Simulation summary

| crystal | case | method | remark | result |
|---|---|---|---|---|
| amorphous Ga₂O₃ | O atom (bonded to 3 Ga; to 4 Ga without the defect; 2.90 Å from the defect) at an O vacancy (charge +2; the missing O was bonded to 4 Ga; nearest metals Ga at 2.0 Å, Ga at 2.1 Å, Ga at 2.5 Å, Ga at 2.7 Å and Ga at 3.1 Å) | r2SCAN | such values missed their lab check; a learned potential made the glass | C_Q(¹⁷O) 5.39 MHz; EFG asymmetry parameter η 0.56 |
| a-In-Zn-O (cation ratio In:Zn = 1:3) | O atom (bonded to 2 In and 2 Zn at 1.98 to 2.24 Å), non-defective cell, melt-quench realization 6 | LAK on r2SCAN geometries | such values missed their lab check; a learned potential made the glass | C_Q(¹⁷O) 2.68 MHz |
| a-In-Ga-O (cation ratio In:Ga = 1:5) | O atom (bonded to 4 Ga; to 3 Ga without the defect; 3.78 Å from the defect) at an O vacancy (charge +2; the missing O was bonded to 3 Ga; nearest metals Ga at 2.0 Å, Ga at 2.0 Å, Ga at 2.3 Å, Ga at 2.8 Å and Ga at 3.0 Å) | LAK on r2SCAN geometries | such values missed their lab check; a learned potential made the glass | C_Q(¹⁷O) 3.97 MHz |
| amorphous mixed oxide of indium, gallium and zinc in the atomic proportions 2:3:1 | O atom (bonded to 1 In, 1 Ga and 1 Zn; to 1 In, 1 Ga and 2 Zn without the defect; 3.98 Å from the defect) at interstitial H (charge +1; as a hydroxyl; nearest metals Ga at 2.5 Å, Zn at 2.6 Å, Zn at 2.8 Å, In at 2.9 Å and In at 2.9 Å) | r2SCAN | such values missed their lab check; a learned potential made the glass | C_Q(¹⁷O) 4.88 MHz; EFG asymmetry parameter η 0.48 |
| a-In-Zn-O (cation ratio In:Zn = 5:1) | O atom (bonded to 4 In; 2.30 Å from the defect) at an O vacancy (charge +2; the missing O was bonded to 3 In; nearest metals In at 2.3 Å, In at 2.5 Å, In at 3.0 Å, In at 3.6 Å and In at 3.7 Å) | LAK on r2SCAN geometries | such values missed their lab check; a learned potential made the glass; includes a lasting rearrangement of the glass | C_Q(¹⁷O) 3.62 MHz |
| amorphous In-Zn oxide (In:Zn = 2:1) | O atom (bonded to 3 In and 1 Zn; 2.97 Å from the defect) at an O vacancy holding one H (charge -1; as H on metal; the missing O was bonded to 4 In; nearest metals In at 1.7 Å, In at 2.4 Å, In at 2.5 Å, In at 2.5 Å and Zn at 2.8 Å) | r2SCAN | such values missed their lab check; a learned potential made the glass; it may ionize in a larger cell; metals trap two of the electrons, and in HSE06 such forms are almost never as stable as charge +1; includes a lasting rearrangement of the glass | C_Q(¹⁷O) 1.78 MHz; EFG asymmetry parameter η 0.68 |
| amorphous In-Ga oxide (In:Ga = 2:1) | O atom (bonded to 2 In and 1 Ga; 2.58 Å from the defect) at interstitial H (charge +1; as a hydroxyl; nearest metals In at 2.5 Å, In at 2.6 Å, In at 2.7 Å, In at 2.7 Å and Ga at 3.2 Å) | LAK on r2SCAN geometries | such values missed their lab check; a learned potential made the glass | C_Q(¹⁷O) 4.13 MHz |
| amorphous In-Ga oxide (In:Ga = 1:2) | O atom (bonded to 1 In and 2 Ga; 3.54 Å from the defect) at an O vacancy holding one H (charge +1; as H on metal; the missing O was bonded to 1 In and 2 Ga; nearest metals Ga at 1.7 Å, In at 2.0 Å, Ga at 2.6 Å, Ga at 3.3 Å and In at 3.4 Å) | LAK on r2SCAN geometries | such values missed their lab check; a learned potential made the glass | C_Q(¹⁷O) 6.00 MHz |
| a-In-Ga-O (cation ratio In:Ga = 3:1) | O atom (bonded to 3 In; 3.18 Å from the defect) at an O vacancy holding one H (charge +1; as H on metal; the missing O was bonded to 3 In and 1 Ga; nearest metals In at 2.0 Å, In at 2.1 Å, Ga at 2.1 Å, In at 2.7 Å and Ga at 3.7 Å) | r2SCAN | such values missed their lab check; a learned potential made the glass | C_Q(¹⁷O) 3.19 MHz; EFG asymmetry parameter η 0.88 |
| a-Ga-Zn-O (cation ratio Ga:Zn = 5:1) | O atom (bonded to 2 Ga and 2 Zn; 3.22 Å from the defect) at an O vacancy (charge +2; the missing O was bonded to 3 Ga; nearest metals Ga at 1.6 Å, Ga at 2.2 Å, Ga at 2.6 Å, Ga at 3.3 Å and Ga at 3.4 Å) | LAK on r2SCAN geometries | such values missed their lab check; a learned potential made the glass; includes a lasting rearrangement of the glass | C_Q(¹⁷O) 2.42 MHz |
| amorphous mixed oxide of indium, gallium and zinc in the atomic proportions 1:3:2 | O atom (bonded to 2 Ga and 1 Zn; 3.43 Å from the defect) at an O vacancy holding one H (charge -1; as H on metal; the missing O was bonded to 2 In, 1 Ga and 1 Zn; nearest metals Ga at 2.1 Å, In at 2.2 Å, Zn at 2.2 Å, In at 2.4 Å and Zn at 3.2 Å) | r2SCAN | such values missed their lab check; a learned potential made the glass; it may ionize in a larger cell; metals trap two of the electrons, and in HSE06 such forms are almost never as stable as charge +1; the sign means little, as η is near 1 | C_Q(¹⁷O) 2.99 MHz; EFG asymmetry parameter η 0.97 |
| a-Ga-Zn-O (cation ratio Ga:Zn = 1:1) | O atom (bonded to 2 Ga and 1 Zn; 3.35 Å from the defect) at an O vacancy (charge 0; the missing O was bonded to 3 Ga; nearest metals Ga at 1.5 Å, Ga at 1.9 Å, Ga at 2.1 Å, Zn at 3.2 Å and Zn at 3.6 Å) | HSE06 on r2SCAN geometries | such values missed their lab check; a learned potential made the glass; includes a lasting rearrangement of the glass | C_Q(¹⁷O) 4.51 MHz |
| a-In-Zn-O (cation ratio In:Zn = 1:5) | O atom (bonded to 4 Zn at 1.95 to 2.09 Å), non-defective cell, melt-quench realization 4 | LAK on r2SCAN geometries | such values missed their lab check; a learned potential made the glass | C_Q(¹⁷O) -3.34 MHz |
| amorphous In-Ga-Zn oxide (In:Ga:Zn = 3:2:1) | O atom (bonded to 3 In and 1 Ga; 2.92 Å from the defect) at an O vacancy holding one H (charge +1; as H on metal; the missing O was bonded to 2 In and 1 Ga; nearest metals In at 1.9 Å, In at 2.1 Å, Ga at 2.7 Å, Ga at 3.1 Å and Ga at 3.4 Å) | HSE06 on r2SCAN geometries | such values missed their lab check; a learned potential made the glass | C_Q(¹⁷O) 3.39 MHz |
| amorphous mixed oxide of indium, gallium and zinc in the atomic proportions 5:1:6 | O atom (bonded to 1 In and 3 Zn; 3.33 Å from the defect) at an O vacancy with one H 2.7 Å away (charge -1; as H on metal; the missing O was bonded to 1 In and 3 Zn; the metals nearest to the vacant site are Zn at 1.6 Å, Zn at 1.8 Å, In at 2.0 Å, Zn at 2.2 Å and Zn at 3.1 Å) | r2SCAN | such values missed their lab check; a learned potential made the glass; it may ionize in a larger cell; metals trap two of the electrons, and in HSE06 such forms are almost never as stable as charge +1 | C_Q(¹⁷O) -2.89 MHz; EFG asymmetry parameter η 0.41 |
| a-Ga-Zn-O (cation ratio Ga:Zn = 2:1) | O atom (bonded to 2 Ga and 1 Zn; to 2 Ga and 2 Zn without the defect; 3.59 Å from the defect) at an O vacancy holding two H (charge 0; as two H on metals; the missing O was bonded to 2 Ga and 2 Zn; nearest metals Zn at 1.7 Å, Ga at 2.0 Å, Ga at 2.2 Å, Zn at 2.4 Å and Zn at 3.5 Å) | r2SCAN | such values missed their lab check; a learned potential made the glass | C_Q(¹⁷O) 5.35 MHz; EFG asymmetry parameter η 0.66 |
| a-In-Zn-O (cation ratio In:Zn = 1:2) | O atom (bonded to 1 In and 3 Zn; 2.26 Å from the defect) at an O vacancy holding two H (charge +2; as one H on metal and a hydroxyl; the missing O was bonded to 2 In and 2 Zn; nearest metals Zn at 1.9 Å, In at 2.4 Å, Zn at 2.7 Å, In at 2.7 Å and Zn at 3.1 Å) | r2SCAN | such values missed their lab check; a learned potential made the glass | C_Q(¹⁷O) -2.63 MHz; EFG asymmetry parameter η 0.72 |
| a-Ga-Zn-O (cation ratio Ga:Zn = 1:5) | O atom (bonded to 1 Ga and 3 Zn at 1.85 to 2.40 Å), non-defective cell, melt-quench realization 5 | LAK on r2SCAN geometries | such values missed their lab check; a learned potential made the glass | C_Q(¹⁷O) 3.37 MHz |
| amorphous In-Ga-Zn oxide (In:Ga:Zn = 1:4:1) | O atom (bonded to 2 In and 1 Ga; 3.54 Å from the defect) at an O vacancy holding one H (charge -1; as H on metal; the missing O was bonded to 1 In, 1 Ga and 1 Zn; nearest metals Ga at 1.5 Å, In at 1.8 Å, Zn at 2.3 Å, In at 3.4 Å and Ga at 3.6 Å) | LAK on r2SCAN geometries | such values missed their lab check; a learned potential made the glass; metals trap two of the electrons, and in HSE06 such forms are almost never as stable as charge +1 | C_Q(¹⁷O) 5.68 MHz |
| a-In-Ga-O (cation ratio In:Ga = 1:1) | O atom (bonded to 3 In and 1 Ga; to 2 In and 1 Ga without the defect; 2.74 Å from the defect) at an O vacancy holding two H (charge 0; as two H on metals; the missing O was bonded to 3 Ga; nearest metals Ga at 1.6 Å, Ga at 2.1 Å, Ga at 2.4 Å, In at 3.3 Å and Ga at 3.4 Å) | HSE06 on r2SCAN geometries | such values missed their lab check; a learned potential made the glass; includes a lasting rearrangement of the glass | C_Q(¹⁷O) 3.00 MHz |
| amorphous mixed oxide of indium, gallium and zinc in the atomic proportions 2:1:1 | O atom (neighbours Ga at 1.90 Å (which has 4 O), In at 2.11 Å (5 O), In at 2.21 Å (6 O), Zn at 2.25 Å (5 O); 3.72 Å from the defect) at an O vacancy (charge 0; the missing O was bonded to 2 In, 1 Ga and 1 Zn; nearest metals Ga at 2.2 Å, Zn at 2.2 Å, In at 2.3 Å, In at 2.6 Å and In at 3.0 Å) | HSE06 on r2SCAN geometries | such values missed their lab check; a learned potential made the glass; includes a lasting rearrangement of the glass | C_Q(¹⁷O) 3.13 MHz; EFG asymmetry parameter η 0.76 |
| amorphous mixed oxide of indium, gallium and zinc in the atomic proportions 10:1:1 | O atom (bonded to 2 In and 1 Ga; 2.77 Å from the defect) at an O vacancy holding one H (charge -1; as H on metal; the missing O was bonded to 2 In and 1 Ga; nearest metals In at 1.6 Å, In at 2.1 Å, Ga at 2.4 Å, Zn at 3.6 Å and In at 3.9 Å) | LAK on r2SCAN geometries | such values missed their lab check; a learned potential made the glass; it may ionize in a larger cell; metals trap two of the electrons, and in HSE06 such forms are almost never as stable as charge +1 | C_Q(¹⁷O) -2.55 MHz |
| a-Ga-Zn-O (cation ratio Ga:Zn = 1:2) | O atom (bonded to 1 Ga and 3 Zn; 3.59 Å from the defect) at interstitial H (charge -1; as H on metal; nearest metals Ga at 1.5 Å, Ga at 2.6 Å, Zn at 2.9 Å, Zn at 3.0 Å and Ga at 3.1 Å) | r2SCAN | such values missed their lab check; a learned potential made the glass; usually not the lowest form at this charge; includes a lasting rearrangement of the glass | C_Q(¹⁷O) -2.64 MHz; EFG asymmetry parameter η 0.35 |
| amorphous mixed oxide of indium, gallium and zinc in the atomic proportions 1:2:1 | O atom (bonded to 3 Ga; 3.70 Å from the defect) at an O vacancy (charge 0; the missing O was bonded to 1 In, 1 Ga and 1 Zn; nearest metals Ga at 1.6 Å, Zn at 1.8 Å, In at 2.5 Å, Zn at 3.2 Å and Ga at 3.3 Å) | LAK on r2SCAN geometries | such values missed their lab check; a learned potential made the glass | C_Q(¹⁷O) 4.90 MHz |
| amorphous In-Ga-Zn oxide (In:Ga:Zn = 5:1:3) | O atom (bonded to 3 In; 3.20 Å from the defect) at interstitial H (charge +1; as a hydroxyl; nearest metals In at 2.6 Å, In at 2.6 Å, In at 2.7 Å, In at 2.7 Å and In at 2.8 Å) | LAK on r2SCAN geometries | such values missed their lab check; a learned potential made the glass | C_Q(¹⁷O) 4.86 MHz |
| amorphous mixed oxide of indium, gallium and zinc in the atomic proportions 1:3:6 | O atom (bonded to 1 Ga and 2 Zn; 3.14 Å from the defect) at an O vacancy holding one H (charge +1; as H on metal; the missing O was bonded to 1 Ga and 3 Zn; nearest metals Zn at 1.6 Å, Ga at 2.3 Å, Zn at 2.5 Å, Ga at 3.0 Å and Zn at 3.2 Å) | LAK on r2SCAN geometries | such values missed their lab check; a learned potential made the glass | C_Q(¹⁷O) -5.02 MHz |
| amorphous In-Ga-Zn oxide (In:Ga:Zn = 1:1:2) | O atom (bonded to 2 Ga and 1 Zn; 3.42 Å from the defect) at an O vacancy (charge 0; the missing O was bonded to 2 Ga and 1 Zn; nearest metals Ga at 1.5 Å, Ga at 1.7 Å, Zn at 2.0 Å, Zn at 3.5 Å and Ga at 3.6 Å) | HSE06 on r2SCAN geometries | such values missed their lab check; a learned potential made the glass | C_Q(¹⁷O) 5.76 MHz |
| amorphous In-Zn oxide (In:Zn = 1:1) | O atom (bonded to 3 In and 1 Zn; 3.62 Å from the defect) at an O vacancy (charge 0; the missing O was bonded to 1 In and 3 Zn; nearest metals In at 1.9 Å, Zn at 2.0 Å, Zn at 2.3 Å, Zn at 2.4 Å and In at 2.9 Å) | HSE06 on r2SCAN geometries | such values missed their lab check; a learned potential made the glass; it may ionize in a larger cell | C_Q(¹⁷O) 2.78 MHz |
| amorphous In₂O₃ | O atom (bonded to 4 In; 3.01 Å from the defect) at interstitial H (charge -1; as H on metal; nearest metals In at 1.9 Å, In at 2.0 Å, In at 2.8 Å, In at 3.3 Å and In at 3.6 Å) | r2SCAN | such values missed their lab check; a learned potential made the glass; usually not the lowest form at this charge | C_Q(¹⁷O) 2.51 MHz; EFG asymmetry parameter η 0.72 |
| amorphous mixed oxide of indium, gallium and zinc in the atomic proportions 4:1:1 | O atom (bonded to 3 In at 2.08 to 2.13 Å), non-defective cell, melt-quench realization 5 | r2SCAN with semicore states | such values missed their lab check; a learned potential made the glass | C_Q(¹⁷O) 4.46 MHz |
| a-InGaZnO₄ (cooling rate 270 K/ps) | O atom (bonded to 1 In, 1 Ga and 2 Zn; 3.42 Å from the defect) at interstitial H (charge +1; as a hydroxyl; nearest metals Zn at 2.3 Å, Zn at 2.5 Å, Ga at 2.7 Å, Ga at 3.0 Å and In at 3.0 Å) | HSE06 on r2SCAN geometries | such values missed their lab check; a learned potential made the glass | C_Q(¹⁷O) 3.80 MHz |
| amorphous In-Ga-Zn oxide (In:Ga:Zn = 3:1:1) | O atom (bonded to 2 In and 1 Ga; 3.46 Å from the defect) at interstitial H (charge +1; as a hydroxyl; nearest metals In at 2.6 Å, Ga at 2.7 Å, In at 2.7 Å, In at 2.8 Å and In at 2.8 Å) | r2SCAN | such values missed their lab check; a learned potential made the glass | C_Q(¹⁷O) 5.16 MHz; EFG asymmetry parameter η 0.32 |